DFT results

| Formula | System | Theory | Remark | Stretching force constant between C and O (the nearest O among the neighbors of C and of its starting site) [eV/Å²] | Stretching force constant between C and Zn (the nearest Zn among the neighbors of C and of its starting site) [eV/Å²] | Stretching force constant between C and Zn (the 2nd to 3rd nearest Zn among the neighbors of C and of its starting site) [eV/Å²] | Stretching force constant between C and Zn (the 4th nearest Zn among the neighbors of C and of its starting site) [eV/Å²] |
|---|---|---|---|---|---|---|---|
| wurtzite zinc oxide | C_O center, relaxed off-site C, interstitial–vacancy-like configuration, defect charge +4 | HSE06 | from a small supercell, whose images affect the defect strongly; rough, as an atom is too loosely held to be harmonic; the force constants are rough | 111.9 | 2.2 | 0.0 | 0.2 |